Computed values

We ran HSE on zirconium-site titanium (Ti(Zr)) in MoZr2Ge2 [P4/mbm] (1-in-12 replacement) and found that its density of states within about 0.4 eV of the Fermi level is 0.271 states/eV per atom.

When iron-site zinc (Zn(Fe)) (next to 2 Fe and 10 Mn) in Fe3Mn13 [Amm2] (1-in-6 replacement) is calculated with N12, the density of states within about 0.4 eV of the Fermi level is 1.734 states/eV per atom, the spin polarisation near the Fermi level is -2.97 %, the net spin moment of the cell is 100.4 μB and the largest spin moment on one atom is 3.313 μB.